Simulation summary

Calculations on SrCo2F6 (space group P-31m) with the RPA on the spins' coupling (on r2SCAN+U's orbitals) (remark: too small to rank the orders) yield a FM stabilisation energy in the random-phase approximation (RPA) of 0.0 meV per magnetic atom.